Simulation summary

C$_{7}$H$_{4}$Br$_{2}$O (space group P2$_{1}$, monoclinic)
functional: r2SCAN+D3(BJ)
ΔH$_{f}$: -0.15 eV/atom

Pb2ZnSeTe2 (space group I4/mmm)
functional: PBEsol
ΔH$_{f}$: -0.26 eV/atom

boron monoselenide (space group Fmm2, orthorhombic)
functional: RPA@r2SCAN
ΔH$_{f}$: -0.27 eV/atom

Zr$_{4}$P (space group Pm-3m, cubic)
functional: r2SCAN
ΔH$_{f}$: -0.38 eV/atom

Cu$_{3}$AgCd$_{2}$Si$_{2}$O$_{4}$Te$_{4}$ (space group C2, monoclinic)
functional: r2SCAN+D4
remark: doubtful: it includes the strain energy of another functional's geometry
ΔH$_{f}$: -0.76 eV/atom

Pb$_{3}$SnSe$_{2}$Te$_{2}$ (space group P4mm, tetragonal)
functional: PET-OMat-S (machine-learned potential)
ΔH$_{f}$: -0.43 eV/atom

C$_{4}$H$_{9}$PO$_{4}$S (space group Pc, monoclinic)
functional: LDA
remark: doubtful: it includes the strain energy of another functional's geometry
ΔH$_{f}$: -0.63 eV/atom

LaAu$_{3}$Al$_{2}$ (space group P6/mmm, hexagonal)
functional: RPA@r2SCAN
ΔH$_{f}$: -0.58 eV/atom